{"compound": "Y₃Tl", "space_group": "P6₃/mmc", "method": "r²SCAN", "crystal density [g/cm³]": 6.72, "formation energy ΔEcp relative to the most competing phases [meV/atom]": 62, "cohesive energy [eV atom⁻¹]": 3.87, "electronic density of states at the Fermi level N(EF) [per eV per atom]": 0.72}
{"compound": "ZnTeF₆", "space_group": "R3̄", "method": "r²SCAN+rVV10", "net magnetization [μB per atom]": 0.0}